When Pt at the Σ17 (530)[001] symmetric tilt grain boundary in bcc Mo (most stable site, one solute atom per 0.87 nm²) is calculated with r2SCAN, the r_min(Pt–Mo) measured from the solute is 2.54 Å, the Bader charge on the Pt solute atom is -1.40 e and the Pt solute Voronoi volume is 16.4 Å3.